Simulation summary

Q: What does r2SCAN give for Al23V4 (P63/mmc) (absolute temperature 300 K)?
A: The frequency below which heat is carried (50%) is 78 cm-1 and the frequency below which heat is carried (90%) is 191 cm-1.

Task: estimate the r2SCAN result for InSbS4 (Imma) (absolute temperature 300 K).
Answer: frequency below which heat is carried (50%) 37 cm-1 and frequency below which heat is carried (90%) 77 cm-1

Task: estimate the r2SCAN result for PdCuO2 (Pmna) (absolute temperature 300 K).
Answer: frequency below which heat is carried (50%) 75 cm-1 and frequency below which heat is carried (90%) 165 cm-1

Q: What does r2SCAN give for α-P3N5 (C2/c) (absolute temperature 600 K)?
A: The frequency below which heat is carried (50%) is 203 cm-1 and the frequency below which heat is carried (90%) is 635 cm-1.

Task: estimate the r2SCAN+rVV10 result for Cu(O2)F (C2221) (at 300 K).
Answer: frequency below which heat is carried (50%) 80 cm-1 and frequency below which heat is carried (90%) 182 cm-1

Task: estimate the r2SCAN result for Ca2GeB2O7 (P-421m) (absolute temperature 300 K).
Answer: frequency below which heat is carried (50%) 86 cm-1 and frequency below which heat is carried (90%) 170 cm-1

Q: What does r2SCAN give for InSrAsO (P63mc) (absolute temperature 600 K)?
A: The frequency below which heat is carried (50%) is 52 cm-1 and the frequency below which heat is carried (90%) is 124 cm-1.

Task: estimate the r2SCAN result for SrTm2O4 (Pnma) (at 300 K).
Answer: frequency below which heat is carried (50%) 63 cm-1 and frequency below which heat is carried (90%) 149 cm-1

Task: estimate the r2SCAN result for TiBaTeO6 (P312) (absolute temperature 600 K).
Answer: frequency below which heat is carried (50%) 60 cm-1 and frequency below which heat is carried (90%) 205 cm-1

Q: What does r2SCAN give for ordered Mg0.5Zn0.5S (Cm) (absolute temperature 300 K)?
A: The frequency below which heat is carried (50%) is 48 cm-1 and the frequency below which heat is carried (90%) is 125 cm-1.

Task: estimate the r2SCAN+rVV10 result for InTe (R3m) (at 300 K).
Answer: frequency below which heat is carried (50%) 31 cm-1 and frequency below which heat is carried (90%) 57 cm-1

Task: estimate the r2SCAN result for La2Sr2O5 (Cmce) (absolute temperature 300 K).
Answer: frequency below which heat is carried (50%) 55 cm-1 and frequency below which heat is carried (90%) 281 cm-1

Task: estimate the r2SCAN result for Fe3Ge (Pm-3m) (absolute temperature 300 K).
Answer: frequency below which heat is carried (50%) 148 cm-1 and frequency below which heat is carried (90%) 224 cm-1

Task: estimate the r2SCAN+rVV10 result for FeMnSe2 (P-4m2) (absolute temperature 300 K).
Answer: frequency below which heat is carried (50%) 42 cm-1 and frequency below which heat is carried (90%) 115 cm-1

Q: What does r2SCAN give for BiYO4 (P21/c) (absolute temperature 300 K)?
A: The frequency below which heat is carried (50%) is 52 cm-1 and the frequency below which heat is carried (90%) is 189 cm-1.

Q: What does r2SCAN give for Ag2GaAlS4 (I-4) (at 300 K)?
A: The frequency below which heat is carried (50%) is 33 cm-1 and the frequency below which heat is carried (90%) is 121 cm-1.